DFT results

Within DFT-HSE06, rhombohedral SnIn4Se8 [R3m] is found to have an electron complexity factor (HSE06) of 0.9, a m_e* (HSE06, lightest direction) of 0.09 m0, an effective mass m* of electrons along the axis of largest mass from the HSE06 hybrid functional of 0.10 m0, a minimum vertical separation between the two lowest conduction bands near the CBM (HSE06) of 0.73 eV, an assured HSE06 conduction-band complexity factor of 0.9 and an assured DOS mass m_d* for electrons from HSE06 of 0.08 m0.
Within r2SCAN with spin-orbit coupling, tetragonal Al2TeSe2 [I41md] is found to have a r2SCAN+SOC band gap of 2.80 eV.
Within r2SCAN+rVV10, rhombohedral SnInTe2 [R-3m] is found to have an elastic shear modulus of 17 GPa and an E of 45 GPa.
Within a fit to the RPA's screening (on r2SCAN's bands), tetragonal Ga2CaTe4 [I422] is found to have an inverse screening length μ of 1.16 Å⁻¹.
HoY3N4 [Pm-3m] was studied in DFT-r2SCAN, where its elastic shear modulus equals 131 GPa and its E equals 314 GPa.
tetragonal Al2InKTe4 [I422] was studied in DFT-HSE06, where its computed energy band gap equals 2.6 eV.
Within DFT-r2SCAN, orthorhombic La5Si3N9 [Cmce] is found to have a density of 6.14 g/cm^3, a formation energy with respect to competing phases of -56 meV/atom and a cohesion energy of 6.10 eV per atom.
Within r2SCAN+rVV10, triclinic PbCs2O2 [P-1] is found to have an elastic shear modulus of 10 GPa and an E of 26 GPa.
NdBO3 [P-1] was studied in Boltzmann equation in r2SCAN, where its proportion of κ_L due to wave-like phonon tunnelling at 300 K (Boltzmann equation, r2SCAN) equals 13.22 %, its lattice thermal conductivity anisotropy ratio κ_max/κ_min at 300 K (BTE, r2SCAN) equals 1.71, its r2SCAN phonon thermal conductivity κ_ph in the direction of poorest heat conduction at 300 K equals 1.93 W/mK, its mean relative phonon linewidth at 300 K (BTE, r2SCAN) equals 2.81 % and its average lattice thermal conductivity at 300 K from the Boltzmann transport equation with r2SCAN equals 2.72 W/mK.
Within r2SCAN+U, spinel Co2CdO4 is found to have a magnetization M of 0.0 μB/atom.
monoclinic PtNiSm2O6 [P21/c] was studied in r2SCAN+U, where its incompressibility equals 188 GPa.
tavorite-type VPO4F was studied in r2SCAN+rVV10, where its enthalpy of formation equals -2.6 eV per atom.
Within r2SCAN, with independent particles, orthorhombic Ru2Sc3Ge3 [Cmcm] is found to have a 365 nm k value of the film of 2.59 and a refractive index n of the film at 365 nm of 2.85.
The (11-22) surface plane of hexagonal Y5Si3H [P63/mcm] was studied in DFT-r2SCAN, where its WF equals 3.3 eV.
Within G0W0 with spin-orbit coupling, rhombohedral ZnHgSeS [R3m] is found to have a computed energy band gap of 0.6 eV.
trigonal ordered CdSe0.5S0.5 [P3m1] was studied in AMSET without the carriers' screening of phonons (r2SCAN's bands fitted to HSE06's, with spin-orbit coupling), where its electron mobility at 600 K (AMSET) equals 108 cm² V⁻¹ s⁻¹, its (S²σ)_max (n-type, T = 600 K, AMSET) equals 3.5 μW/(cm K²), its n-type Seebeck coefficient S (10¹⁹ cm⁻³, 600 K, AMSET) equals -160 μV/K, its peak dimensionless figure of merit for electron carriers at 600 K with an assumed phonon thermal conductivity κ_ph equals 0.18, its μ_e (AMSET, 600 K, second-best axis) equals 105 cm² V⁻¹ s⁻¹ and its electron POP scattering rate at 600 K (undoped crystal) equals 98.1 per ps.
Within DFT-r2SCAN, rhombohedral Ti2HfC2 [R-3m] is found to have an elastic shear modulus of 50 GPa and an E of 136 GPa.
Within DD-r2SCANH with spin-orbit coupling, 1:2 ordered perovskite Ta2ZnBa3O9 is found to have a computed energy band gap of 5.8 eV.
Within r2SCAN+rVV10, the (010) surface plane of monoclinic Cu2GeS3 is found to have a surface energy γ of 0.6 J m⁻².
orthorhombic ordered In0.5Al0.5N [Pna21] was studied in r2SCAN+rVV10 with independent particles and HSE06's gap, where its Abbe value equals 13.3, its polarization anisotropy of the absorption onset equals 0.03 eV, its high-frequency dielectric constant ε_∞ in the independent-particle approximation equals 5.09 and its linear absorption coefficient at a wavelength of 589 nm equals 0.00 per μm.
monoclinic MnO5Se [C2/c] was studied in DFT-r2SCAN, where its maximum local magnetic moment equals 2.17 Bohr magnetons, its saturation magnetisation μ_0M_s equals 0.00 T and its energy change from FM to the most stable non-FM ordering equals -107 meV per magnetic atom.
Within isotropic Eliashberg theory in r2SCAN, Pd2AgAl [P4/mmm] is found to have a T_c (iso. Eliashberg, r2SCAN) of 0.0 K.
Within DFT-r2SCAN, monoclinic La4GeAsTe2 [P2/m] is found to have a lowest of the three principal plasma energies of 2.87 eV, a second-largest principal plasma energy ħω_p as a fraction of the largest of 0.99, a solar absorption efficiency of a flat surface of 67 %, a light transmittance τ_v of a layer of thickness 10 nm under daylight illumination of 51 %, a plasmonic figure of merit −ε′/ε″ at 633 nm of 0.00 and a reflectivity at 633 nm of 27 %.
Within r2SCAN, static, by perturbation theory, tetragonal SnBeAg2S4 [I-42m] is found to have a d_powder(ω = 0) of 9.35 pm/V and a static SHG d_max (parallel polarizations) of 12.77 pm/V.